Computed values

TiTa2Nb2B6 (Cmmm) was studied in DFT (r2SCAN), where its Ti-3d N(E_F) per eV per Ti atom equals 0.42, its Ta-5d N(E_F) per eV per Ta atom equals 0.33, its Nb-4d N(E_F) per eV per Nb atom equals 0.39 and its B-2p N(E_F) per eV per B atom equals 0.047.
Within DFT (r2SCAN), Hf3Mn8Al (P3m1) is found to have a Hf-5d N(E_F) per eV per Hf atom of 0.59, a Mn-3d N(E_F) per eV per Mn atom of 0.53 and an Al-3p N(E_F) per eV per Al atom of 0.20.
Within DFT (r2SCAN), Mg4PtAu2 (R-3m) is found to have a Pt-5d N(E_F) per eV per Pt atom of 0.11 and an Au-5d N(E_F) per eV per Au atom of 0.030.
Within DFT (r2SCAN), Co5Si3 (P6_3/mcm) is found to have a Co-3d N(E_F) per eV per Co atom of 0.82 and a Si-3p N(E_F) per eV per Si atom of 0.13.
Within DFT (r2SCAN), MnRhPtCu (Pmmm) is found to have a Mn-3d N(E_F) per eV per Mn atom of 0.23, a Rh-4d N(E_F) per eV per Rh atom of 1.21, a Pt-5d N(E_F) per eV per Pt atom of 0.55 and a Cu-3d N(E_F) per eV per Cu atom of 0.37.
Within DFT (r2SCAN), FeNi4Pt (Cmmm) is found to have a Fe-3d N(E_F) per eV per Fe atom of 0.40, a Ni-3d N(E_F) per eV per Ni atom of 0.66 and a Pt-5d N(E_F) per eV per Pt atom of 0.26.
Within DFT (r2SCAN), Cu3NiTi8S16 (R3m) is found to have a Cu-3d N(E_F) per eV per Cu atom of 0.088, a Ni-3d N(E_F) per eV per Ni atom of 0.64, a Ti-3d N(E_F) per eV per Ti atom of 1.30 and a S-3p N(E_F) per eV per S atom of 0.11.
SmMn2Si2 (I4/mmm) was studied in DFT (r2SCAN), where its Sm-5d N(E_F) per eV per Sm atom equals 0.50, its Mn-3d N(E_F) per eV per Mn atom equals 0.99 and its Si-3p N(E_F) per eV per Si atom equals 0.25.
FeNi3Pt2 (Fmmm) was studied in DFT (r2SCAN), where its Fe-3d N(E_F) per eV per Fe atom equals 0.52, its Ni-3d N(E_F) per eV per Ni atom equals 1.13 and its Pt-5d N(E_F) per eV per Pt atom equals 0.61.
Sc8P3Se4S (R-3m) was studied in DFT (r2SCAN), where its Sc-3d N(E_F) per eV per Sc atom equals 0.67, its P-3p N(E_F) per eV per P atom equals 0.048, its Se-4p N(E_F) per eV per Se atom equals 0.067 and its S-3p N(E_F) per eV per S atom equals 0.041.
Mg2Pd8In (C2/m) was studied in DFT (r2SCAN), where its Pd-4d N(E_F) per eV per Pd atom equals 0.26, its In-5s N(E_F) per eV per In atom equals 0.079 and its In-5p N(E_F) per eV per In atom equals 0.35.
Within DFT (r2SCAN), SrCa2Si6 (C2/m) is found to have a Sr-4d N(E_F) per eV per Sr atom of 0.17, a Ca-3d N(E_F) per eV per Ca atom of 0.16 and a Si-3p N(E_F) per eV per Si atom of 0.10.
Within r2SCAN+rVV10, HgAsP (Cm) is found to have a Hg-5d N(E_F) per eV per Hg atom of 0.006, an As-4s N(E_F) per eV per As atom of 0.016, an As-4p N(E_F) per eV per As atom of 0.16 and a P-3p N(E_F) per eV per P atom of 0.17.
Ag3Sn3Se8 (R-3m) was studied in r2SCAN+rVV10, where its Ag-4d N(E_F) per eV per Ag atom equals 0.42, its Sn-5s N(E_F) per eV per Sn atom equals 0.043, its Sn-5p N(E_F) per eV per Sn atom equals 0.023 and its Se-4p N(E_F) per eV per Se atom equals 0.59.
Within DFT (r2SCAN), Ti5Si2P2 (Cmce) is found to have a Ti-3d N(E_F) per eV per Ti atom of 0.49, a Si-3p N(E_F) per eV per Si atom of 0.043 and a P-3p N(E_F) per eV per P atom of 0.042.
Pd3Au12Zn (P4/mmm) was studied in DFT (r2SCAN), where its Pd-4d N(E_F) per eV per Pd atom equals 0.24, its Au-5d N(E_F) per eV per Au atom equals 0.13 and its Zn-3d N(E_F) per eV per Zn atom equals 0.003.
Within r2SCAN+rVV10, SrLaTe2 (R-3m) is found to have a Sr-4d N(E_F) per eV per Sr atom of 0.34, a La-5d N(E_F) per eV per La atom of 1.20, a La-4f N(E_F) per eV per La atom of 0.19, a Te-5s N(E_F) per eV per Te atom of 0.003 and a Te-5p N(E_F) per eV per Te atom of 0.068.
Within DFT (r2SCAN), Ca2MnAu4Ga3 (P-4m2) is found to have a Ca-3d N(E_F) per eV per Ca atom of 0.40, a Mn-3d N(E_F) per eV per Mn atom of 0.32, an Au-5d N(E_F) per eV per Au atom of 0.095, a Ga-4s N(E_F) per eV per Ga atom of 0.053 and a Ga-4p N(E_F) per eV per Ga atom of 0.59.
Within DFT (r2SCAN), Y2Pt4Ga3Si (P-4m2) is found to have an Y-4d N(E_F) per eV per Y atom of 0.50, a Pt-5d N(E_F) per eV per Pt atom of 0.16, a Ga-4s N(E_F) per eV per Ga atom of 0.027, a Ga-4p N(E_F) per eV per Ga atom of 0.28 and a Si-3p N(E_F) per eV per Si atom of 0.16.
Within r2SCAN+rVV10, Na4Pu3HfTe8 (R-3m) is found to have a Pu-6d N(E_F) per eV per Pu atom of 0.22, a Pu-5f N(E_F) per eV per Pu atom of 2.26, a Hf-5d N(E_F) per eV per Hf atom of 0.52, a Te-5s N(E_F) per eV per Te atom of 0.004 and a Te-5p N(E_F) per eV per Te atom of 0.036.
Within DFT (r2SCAN), DyCu4Ag (F-43m) is found to have a Dy-5d N(E_F) per eV per Dy atom of 1.08, a Cu-3d N(E_F) per eV per Cu atom of 0.18 and an Ag-4d N(E_F) per eV per Ag atom of 0.026.
Pd3In2P (Cmcm) was studied in DFT (r2SCAN), where its Pd-4d N(E_F) per eV per Pd atom equals 0.25, its In-5s N(E_F) per eV per In atom equals 0.082, its In-5p N(E_F) per eV per In atom equals 0.35 and its P-3p N(E_F) per eV per P atom equals 0.44.
Within DFT (r2SCAN), Mg3Ga8Al3 (Immm) is found to have a Ga-4s N(E_F) per eV per Ga atom of 0.11, a Ga-4p N(E_F) per eV per Ga atom of 0.29 and an Al-3p N(E_F) per eV per Al atom of 0.20.
Within DFT (r2SCAN), TbMnSi (P4/nmm) is found to have a Tb-5d N(E_F) per eV per Tb atom of 0.48, a Mn-3d N(E_F) per eV per Mn atom of 0.51 and a Si-3p N(E_F) per eV per Si atom of 0.11.